{"formula": "TaNiSi", "sg": "F-43m, #216", "xc": "LAK", "ΔEf [eV per atom]": -0.25}
{"formula": "Rb2AsPS4", "sg": "P1, #1", "xc": "r2SCAN", "ΔEf [eV per atom]": -0.79}
{"formula": "Ba2GeS4", "sg": "Ama2, #40", "xc": "r²SCAN-L", "ΔEf [eV per atom]": -1.63}
{"formula": "Ca2PdO4", "sg": "Cmmm, #65", "xc": "r2SCAN", "ΔEf [eV per atom]": -2.17}
{"formula": "rubidium magnesium hydride (RbMgH3)", "sg": "R-3m, #166", "xc": "PBEsol", "ΔEf [eV per atom]": -0.27}
{"formula": "ordered Si0.5Ge0.5C", "sg": "Ama2, #40", "xc": "PBEsol", "ΔEf [eV per atom]": 0.80}
{"formula": "Zr3In2Ga", "sg": "P4/mmm, #123", "xc": "LDA", "ΔEf [eV per atom]": -0.49}
{"formula": "Ti4RhCu3", "sg": "P4mm, #99", "xc": "LDA", "remark": "doubtful: it includes the strain energy of another functional's geometry", "ΔEf [eV per atom]": -0.25}